When Cr diffusion by exchange with a vacancy in Ta2C (P-3m1) (on Ta's site, paired with a vacancy of Ta) is calculated with optB86b-vdW on r2SCAN geometries (remark: not checked against measurements; activation energies built on it missed their lab check), the migration barrier (within the (001) plane) is 2.93 eV, the upper bound on the migration barrier (in all three dimensions) is 4.58 eV and the top of the highest hop in which the guest moves (above the lowest guest-vacancy pair) is 2.89 eV. When In interstitial near the amorphous HfO2/amorphous In3GaZn2O8 interface (0.5 Å into the amorphous HfO2 from interface 1, bonded to 5 O at charge +3, bonded to 5 O + 1 Zn at charge +1, Fermi level at the VBM of amorphous In3GaZn2O8, against tetragonal In) is calculated with HSE06 (remark: one site in one model; includes a wider rearrangement of the stack; the defect moves or rebonds away from this site; a hybrid's energy for a metal is a doubtful reference; not checked against measurements), the formation energy (charge +3) is -4.74 eV and the formation energy (charge +2) is -1.48 eV. When the reaction CH2OH* → CHOH* + H* on Al-terminated D023-ZrAl3(110) is calculated with optB88-vdW//rev-vdW-DF2 (remark: not checked against measurements), the reaction energy (each species adsorbed separately) is 0.76 eV. When Zn on Ga's site next to interstitial Li in beta-Ga2O3 (C2/m) (charge +2, spin 1, on the Ga site with 4 O at a mean 1.84 Å, about Cs symmetry, nucleus: Ga with 6 O at 1.92 to 2.06 Å, 2.02 Å from the atom with the most spin, mean of 2 alike) is calculated with HSE06, the quadrupole coupling eQVzz/h of ⁶⁹Ga is 12.1 MHz, the field-gradient asymmetry η is 0.41, the net spin on the atom (in its Voronoi cell) is -0.006 electrons, the net s spin on the atom (in its PAW sphere) is -0.003 electrons and the net p spin on the atom (in its PAW sphere) is -0.006 electrons. When a 2-atom Sn cluster on α-cristobalite SiO2(101) with 2.4 OSiMe3 and 2.4 OH per nm² (lowest flat-lying form) is calculated with r2SCAN+rVV10, the shortest Sn-Sn distance within the cluster is 2.76 Å, the shortest distance to a surface H atom is 3.08 Å, the net Bader charge on the cluster is 0.06 e, the net Hirshfeld spin moment on the cluster is 1.8 μB and the adhesion energy against the free cluster frozen in this shape (positive if bound) is 0.32 eV. We ran optB86b-vdW on r2SCAN geometries on Pt diffusion by exchange with a vacancy in Ta2N (P-31m) (on Ta's site, paired with a vacancy of Ta) (remark: not checked against measurements; the host rearranges differently round the pair and the lone vacancy) and found that its solute-vacancy binding energy (positive if they attract) is 0.52 eV. We ran transition-state theory on PBEsol on a single Sb adatom at a B step (with a triangular microfacet) of Pd(111) (remark: the same calculation in r2SCAN+rVV10 missed its lab check on barriers; the program warned about an electronic state) and found that its rate per path of hopping along the step's foot (25 °C) is 110 s⁻¹, its rate per path of hopping along the step's foot (100 °C) is 13000 s⁻¹, its rate per path of hopping along the step's foot (250 °C) is 2.8e+06 s⁻¹ and its rate per path of hopping along the step's foot (400 °C) is 5.7e+07 s⁻¹. When interstitial oxygen close to the interface of amorphous Al2O3 with the (001) face of In2O3 in the bixbyite structure (0.4 Å into the amorphous Al2O3 from interface 2, bonded to 2 Al + 1 In at charge +2, bonded to 4 Al at charge -2, Fermi level at the VBM of bixbyite In2O3, against O2 molecules) is calculated with HSE06 (remark: one site in one model; the defect moves or rebonds away from this site; its depth differs with its charge; not checked against measurements), the formation energy (charge +1) is 0.21 eV and the formation energy (charge -1) is 3.82 eV. We ran HISS + one-dimensional multiphonon theory with HSE06 coupling on a defect pair of C in an interstitial position and a Sb substitutional in Si-I (net spin 1 μB at charge 0 and 0 μB at charge -1) (remark: such values missed their lab check badly, and real capture can be far faster) and found that its direct multiphonon capture cross-section at 300 K (electron capture at charge 0) is 6e-15 cm². When a defect pair of a missing C atom and vanadium on the Si site in 4H-SiC (P63mc) (on the hexagonal site of C and the hexagonal site of Si, net spin 1 μB at charge +2 and 2 μB at charge +1, in a metastable form at charge +2) is calculated with r²SCAN (remark: one charge would lose its carrier to a band; this method missed its lab check), the transition level above valence band (+2/+1) is -0.16 eV and the transition level below conduction band (+2/+1) is 2.77 eV. When a single Co adatom on one layer of pseudomorphic Cu on Rh(111) is calculated with transition-state theory on r2SCAN+rVV10 with PBEsol's prefactor (remark: not checked against measurements; the slab's magnetism may be an artefact; the added element's arrangement is assumed; only a scale, as the barrier is under 3 kT), the rate per path of hopping in the easiest direction (25 °C) is 3.6e+11 s⁻¹, the rate per path of hopping in the easiest direction (100 °C) is 5.5e+11 s⁻¹, the rate per path of hopping in the easiest direction (250 °C) is 8.8e+11 s⁻¹ and the rate per path of hopping in the easiest direction (400 °C) is 1.1e+12 s⁻¹. We ran harmonic transition-state theory on RPBE//rev-vdW-DF2 on the reaction CH3CH2I* → CH2CH2I* + H* on Mo(110) precovered with 1.1 PhMe per nm² (1.75 nm² cell) (remark: the path may rise further; any barrier to entering the layer is left out; only an estimate, as no saddle converged; further bonds break past the saddle) and found that its log10 of the reaction probability per collision from the gas (300 °C, if the layer doesn't block it) is -3.5. We ran optB88-vdW//rev-vdW-DF2 on the reaction Co(iPr-dad)2* → Co(CH3CH(CH3)NCHCNCH(CH3)CH3)(iPr-dad)* + H* on Si-terminated CoSi2(111) precovered with 0.7 iPr-dad per nm² (1.49 nm² cell, iPr-dad: 1,4-diisopropyl-1,4-diazabutadiene) (remark: the same calculation in rev-vdW-DF2 missed its lab check on clean surfaces' barriers) and found that its activation barrier from the adsorbed reactant is 1.11 eV and its energy of the transition state less that on the clean surface, both relative to the gas is 0.25 eV. When a single Hf_Ti substitutional defect in the first atomic layer of C54-TiSi2(131) with mixed Si/Ti termination (axes a < b < c) is calculated with rev-vdW-DF2, the height of Hf above the clean surface's top atoms is 0.09 Å, the displacement of Hf from the lattice site is 0.14 Å, the distance from Hf to the nearest Si is 2.63 Å, the distance from Hf to the nearest Ti is 3.18 Å, the Bader charge of Hf is 1.18 e and the largest displacement of a host atom is 0.09 Å. When the etch step *AsH + HF(g) → F (on 1 In) + *AsH-H (HF splitting its H-F bond; once the site has reacted with 1 HF) on clean In0.5Ga0.5As(110) surface (1.46 nm² cell) is calculated with r2SCAN+rVV10 (remark: the alloy is an ordered stand-in; charges from the smooth valence density), the total Bader charge of the atoms that came from the gas (with the products adsorbed) is -0.80 e. When C on O's site next to Nb on Hf's site in monoclinic HfO2 (P21/c) (charge +2, spin 1/2, on the O site with 3 Hf at a mean 2.08 Å, about C1 symmetry, nucleus: O with 1 Nb at 1.99 Å and 2 Hf at 2.12 to 2.20 Å, 2.59 Å from the atom with the most spin) is calculated with r2SCAN on HSE06 geometries, the quadrupole coupling eQVzz/h of ¹⁷O is -1.80 MHz and the net spin on the atom (in its Voronoi cell) is 0.067 electrons.